DFT results

Crystal  Case  Theory  Remark  Direct nonradiative multiphonon electron capture cross section at T = 300 K, initial charge state 0 [cm²]
β-SiC  Sc on the Si site, M_tot = 1 μ_B at q = 0, M_tot = 0 μ_B at q = -1  DD-r2SCAN + one-dimensional multiphonon theory with HSE06 coupling  other routes probably dominate; such values missed their lab check badly, and real capture can be far faster  9e-22